Calculated properties

## amorphous indium gallium zinc oxide with an atomic ratio of In:Ga:Zn = 1:4:1, O atom (bonded to 3 Ga; 3.63 Å from the defect) at interstitial H (charge +1; as a hydroxyl; nearest metals Ga at 2.3 Å, Zn at 2.5 Å, Ga at 2.5 Å, Ga at 2.5 Å and Zn at 2.8 Å)
LAK on r²SCAN geometries results
remark: such values missed their lab check; a learned potential made the glass
¹⁷O quadrupole coupling constant (C_Q): 4.15 MHz

## a-InZnO (In:Zn = 5:1), O atom (bonded to 5 In at 2.18 to 2.41 Å), quenched, defect-free, sample ID 1
HSE06 on r²SCAN geometries results
remark: such values missed their lab check; a learned potential made the glass
¹⁷O quadrupole coupling constant (C_Q): 2.32 MHz

## a-InZnO (In:Zn = 1:1), O atom (bonded to 3 In and 1 Zn at 2.04 to 2.15 Å), quenched, defect-free, sample ID 1
r²SCAN with semicore states results
remark: such values missed their lab check; a learned potential made the glass
¹⁷O quadrupole coupling constant (C_Q): 1.02 MHz

## InGaZnO4 with an amorphous structure, O atom (bonded to 1 In, 1 Ga and 2 Zn; 3.96 Å from the defect) at an O vacancy holding one H (charge -1; as H on metal; the missing O was bonded to 3 In and 1 Ga; nearest metals In at 2.1 Å, In at 2.3 Å, Ga at 2.4 Å, In at 2.6 Å and Ga at 3.7 Å)
LAK on r²SCAN geometries results
remark: such values missed their lab check; a learned potential made the glass; metals trap two of the electrons, and in HSE06 such forms are almost never as stable as charge +1; the sign means little, as η is near 1
¹⁷O quadrupole coupling constant (C_Q): -2.19 MHz

## amorphous indium gallium zinc oxide with an atomic ratio of In:Ga:Zn = 3:1:1, O atom (bonded to 2 In and 2 Zn; 3.33 Å from the defect) at interstitial H (charge -1; as a hydroxyl; nearest metals In at 2.7 Å, In at 2.8 Å, In at 2.9 Å, In at 3.0 Å and Zn at 3.1 Å)
r2SCAN meta-GGA results
remark: such values missed their lab check; a learned potential made the glass; metals trap two of the electrons, and in HSE06 such forms are almost never as stable as charge +1; includes a lasting rearrangement of the glass
¹⁷O quadrupole coupling constant (C_Q): 2.22 MHz
quadrupole asymmetry parameter η: 0.52

## amorphous indium gallium zinc oxide with an atomic ratio of In:Ga:Zn = 1:1:2, O atom (bonded to 1 In, 1 Ga and 1 Zn at 1.82 to 2.03 Å), quenched, defect-free, sample ID 2
LAK on r²SCAN geometries results
remark: such values missed their lab check; a learned potential made the glass
¹⁷O quadrupole coupling constant (C_Q): 4.30 MHz

## a-GaZnO (Ga:Zn = 5:1), O atom (bonded to 3 Ga at 1.83 to 1.97 Å), quenched, defect-free, sample ID 1
r2SCAN meta-GGA results
remark: such values missed their lab check; a learned potential made the glass
¹⁷O quadrupole coupling constant (C_Q): 3.40 MHz
quadrupole asymmetry parameter η: 0.41

## amorphous In-Ga-Zn oxide (In:Ga:Zn = 10:1:1), O atom (bonded to 3 In; 2.99 Å from the defect) at interstitial H (charge -1; as a hydroxyl; nearest metals In at 2.6 Å, In at 2.6 Å, In at 2.8 Å, In at 2.9 Å and In at 3.0 Å)
r2SCAN meta-GGA results
remark: such values missed their lab check; a learned potential made the glass; it may ionize in a larger cell; metals trap two of the electrons, and in HSE06 such forms are almost never as stable as charge +1; includes a lasting rearrangement of the glass
¹⁷O quadrupole coupling constant (C_Q): 4.16 MHz
quadrupole asymmetry parameter η: 0.82

## amorphous indium gallium zinc oxide with an atomic ratio of In:Ga:Zn = 4:1:1, O atom (bonded to 3 In; 3.25 Å from the defect) at an O vacancy (charge +2; the missing O was bonded to 1 In, 1 Ga and 2 Zn; nearest metals In at 2.3 Å, Zn at 2.4 Å, Zn at 2.5 Å, Ga at 3.1 Å and Zn at 3.2 Å)
r2SCAN meta-GGA results
remark: such values missed their lab check; a learned potential made the glass; includes a lasting rearrangement of the glass
¹⁷O quadrupole coupling constant (C_Q): 5.71 MHz
quadrupole asymmetry parameter η: 0.46

## amorphous indium gallium zinc oxide with an atomic ratio of In:Ga:Zn = 4:2:3, O atom (bonded to 2 In and 2 Ga; 3.41 Å from the defect) at an O vacancy holding two H (charge 0; as two H on metals; the missing O was bonded to 4 In; nearest metals In at 2.1 Å, In at 2.2 Å, In at 2.6 Å, In at 2.6 Å and In at 3.3 Å)
LAK on r²SCAN geometries results
remark: such values missed their lab check; a learned potential made the glass
¹⁷O quadrupole coupling constant (C_Q): -1.69 MHz

## Ga2O3 with an amorphous structure, O atom (bonded to 3 Ga at 1.83 to 1.99 Å) (the lower in coupling of 2 such), quenched, defect-free, sample ID 4
LAK on r²SCAN geometries results
remark: such values missed their lab check; a learned potential made the glass
¹⁷O quadrupole coupling constant (C_Q): 4.50 MHz

## a-InGaO (In:Ga = 1:5), O atom (bonded to 3 Ga; 3.83 Å from the defect) at interstitial H (charge -1; as a hydroxyl; nearest metals Ga at 2.4 Å, Ga at 2.7 Å, In at 2.7 Å, Ga at 2.9 Å and Ga at 3.6 Å)
r2SCAN meta-GGA results
remark: such values missed their lab check; a learned potential made the glass; metals trap two of the electrons, and in HSE06 such forms are almost never as stable as charge +1; includes a lasting rearrangement of the glass
¹⁷O quadrupole coupling constant (C_Q): 5.61 MHz
quadrupole asymmetry parameter η: 0.24

## amorphous In-Ga-Zn oxide (In:Ga:Zn = 2:2:1), O atom (bonded to 2 In, 1 Ga and 1 Zn; 3.21 Å from the defect) at interstitial H (charge -1; as H on metal; nearest metals Zn at 1.8 Å, In at 1.8 Å, Ga at 2.5 Å, Ga at 3.1 Å and In at 3.2 Å)
r2SCAN meta-GGA results
remark: such values missed their lab check; a learned potential made the glass; usually not the lowest form at this charge; the sign means little, as η is near 1
¹⁷O quadrupole coupling constant (C_Q): 1.98 MHz
quadrupole asymmetry parameter η: 0.91

## amorphous indium gallium zinc oxide with an atomic ratio of In:Ga:Zn = 3:1:2, O atom (bonded to 1 In and 3 Zn; 2.54 Å from the defect) at interstitial H (charge -1; as H on metal; nearest metals Zn at 1.6 Å, In at 2.1 Å, Zn at 2.6 Å, Zn at 2.7 Å and Zn at 3.1 Å)
r2SCAN meta-GGA results
remark: such values missed their lab check; a learned potential made the glass; usually not the lowest form at this charge
¹⁷O quadrupole coupling constant (C_Q): -1.67 MHz
quadrupole asymmetry parameter η: 0.79

## a-InZnO (In:Zn = 1:3), O atom (bonded to 2 In and 2 Zn; 3.05 Å from the defect) (the higher in coupling of 2 such) at an O vacancy holding one H (charge +1; as H on metal; the missing O was bonded to 1 In and 3 Zn; nearest metals Zn at 2.0 Å, Zn at 2.0 Å, In at 2.4 Å, Zn at 2.4 Å and Zn at 3.2 Å)
LAK on r²SCAN geometries results
remark: such values missed their lab check; a learned potential made the glass
¹⁷O quadrupole coupling constant (C_Q): 1.52 MHz

## a-InGaO (In:Ga = 3:1), O atom (bonded to 3 In and 1 Ga; 2.54 Å from the defect) at an O vacancy holding one H (charge -1; as H on metal; the missing O was bonded to 3 In and 1 Ga; nearest metals Ga at 1.6 Å, In at 2.3 Å, In at 2.6 Å, In at 3.0 Å and In at 3.6 Å)
HSE06 on r²SCAN geometries results
remark: such values missed their lab check; a learned potential made the glass; it may ionize in a larger cell; metals trap two of the electrons, and in HSE06 such forms are almost never as stable as charge +1
¹⁷O quadrupole coupling constant (C_Q): -2.58 MHz